| Formula | Space group | System | Theory | Remark | Result |
|---|---|---|---|---|---|
| wurtzite cadmium monosulfide | - | Fe_{Cd} center | DFT-HSE06 | less sure for a partly filled d or f shell; this method missed its lab check | E(0/+) - E_VBM 0.74 eV; E_CBM - E(0/+) 1.49 eV |
| m-hafnium(IV) oxide | - | Cu_{Hf} center, most stable geometry for each charge state | DFT-r2SCAN | the spin is unsure; not checked against measurements | E(2-/-) - E_VBM 1.31 eV; linear pressure coefficient of ε(-1/-2) − E_VBM 27 meV/GPa; shift per unit pressure of the (-1/-2) trap depth measured from the conduction band edge, E_C − E_T -22 meV/GPa |
| diamond cubic elemental silicon | No. 227 | Cl_{Si} center | DD-RSH-CAM | a charge may not be stable | E(+/2+) - E_VBM 0.14 eV; E_CBM - E(+/2+) 0.95 eV |
| 2H-WSe2 | P63/mmc | Er on W's site | r2SCAN+rVV10 with HSE06 band edges | the carriers may be the host's own; this method missed its lab check; 4f levels left out | E(-/0) - E_VBM 0.43 eV; E_CBM - E(-/0) 1.07 eV; E(2-/-) - E_VBM 0.83 eV; E_CBM - E(2-/-) 0.67 eV |
| additional molybdenum atom in the amorphous GeSe2 matrix | - | average of the lowest-energy sites of the cells | DFT-r2SCAN | not checked against measurements; a learned potential made the glass; the guest binds to a flaw of the glass in some cells; inside a band | E(+/2+) - E_VBM -0.20 eV |
| zirconium(IV) oxide (ZrO2) | No. 29 | Ni_{i} center | G0W0 from r2SCAN + r2SCAN relaxation energies | a lower state may be missing; less sure for a partly filled d or f shell; the host's gap may be too narrow; not converged with the cell's size; not checked against measurements | E(3+/4+) - E_VBM 0.78 eV; E(0/+) - E_VBM 3.93 eV; E(2-/0) - E_VBM 4.79 eV |
| vanadium on Mo's site in free-standing monolayer 2H-MoS2 | - | - | r2SCAN+rVV10 | such values missed their lab check | E(0/+) - E_VBM -0.26 eV; E_CBM - E(0/+) 2.03 eV; vacuum-referenced (+1/0) charge transition level -6.42 eV; E(-/0) - E_VBM 0.61 eV; E_CBM - E(-/0) 1.16 eV; vacuum-referenced (0/-1) charge transition level -5.55 eV |
| α-quartz silicon(IV) oxide | - | Li_{i} center, spin-polarized, total moment 0 μB at charge state +1 and 1 μB at charge state 0 | DFT-HSE06 | one charge is never the lowest (negative U) | E(0/+) - E_VBM 7.45 eV; E_CBM - E(0/+) 0.38 eV |
| GeSi3 | P-4m2 | Pd on Si's site, an ordered alloy, on the 1c site with 4 Si neighbours at a mean 2.36 Å | r2SCAN with HSE06 band edges | less sure for a partly filled d or f shell; this method missed its lab check | E(0/+) - E_VBM 0.31 eV; E_CBM - E(0/+) 0.61 eV; E(-/0) - E_VBM 0.72 eV; E_CBM - E(-/0) 0.21 eV |
| hafnon (hafnium(IV) silicate) | - | H_{i}-H_{i}, most stable geometry for each charge state | DFT-r2SCAN | not checked against measurements | E(2-/0) - E_VBM 4.64 eV; linear pressure coefficient of ε(0/-2) − E_VBM 5 meV/GPa; shift per unit pressure of the (0/-2) trap depth measured from the conduction band edge, E_C − E_T 20 meV/GPa |
| 2H-aluminium nitride | - | P_{i} center | DD-RSH-CAM | a lower state may be missing; this method missed its lab check | E(+/3+) - E_VBM 2.69 eV; E_CBM - E(+/3+) 3.70 eV; E(0/+) - E_VBM 3.10 eV; E_CBM - E(0/+) 3.30 eV; E(-/0) - E_VBM 4.01 eV; E_CBM - E(-/0) 2.39 eV |
| substrate-free 1L 1T-ZrS2 containing an intralayer H interstitial | - | - | dielectric-dependent range-separated hybrid r2SCAN | a shallow level, mostly set by the cell's size; depends on the cell's size; the same atoms are lower as another defect; one charge is never the lowest in HSE06 (negative U); such values missed their lab check | E(0/+) - E_VBM 2.19 eV; E_CBM - E(0/+) 0.67 eV; vacuum-referenced (+1/0) charge transition level -5.32 eV |
| monolayer 1T-PtSe2 (free-standing) containing SH_Se | - | - | r2SCAN+rVV10 + SOC | such values missed their lab check | E(0/+) - E_VBM 0.57 eV; E_CBM - E(0/+) 0.82 eV; vacuum-referenced (+1/0) charge transition level -5.18 eV; E(-/0) - E_VBM 1.10 eV; E_CBM - E(-/0) 0.30 eV; vacuum-referenced (0/-1) charge transition level -4.65 eV |
| monoclinic As2Se3 | P21/c | Al on As's site, on the 4e site with 3 Se neighbours at a mean 2.42 Å | DFT-HSE06 | a charge may not be stable; a lower state may be missing | E(2-/0) - E_VBM 1.88 eV; E_CBM - E(2-/0) 0.18 eV |
| indium gallium zinc oxide (InGaZnO4) | No. 10 | Sb_{Ga} center, ordered-cation model, N↑ − N↓ equivalent to 0 μB at q = +2 and 1 μB at q = +1 | DD-r2SCAN | one charge is never the lowest (negative U) | E(+/2+) - E_VBM 3.33 eV; E_CBM - E(+/2+) 0.75 eV |
| zinc-blende Si0.5Ge0.5 | No. 216 | Pd_{Si} center, atomically ordered alloy, net magnetization 1 μB/cell (q = -1), 0 μB/cell (q = -2) | DFT-r2SCAN | the spin is unsure; one charge would lose its carrier to a band; this method missed its lab check | E(2-/-) - E_VBM 0.87 eV; E_CBM - E(2-/-) -0.10 eV |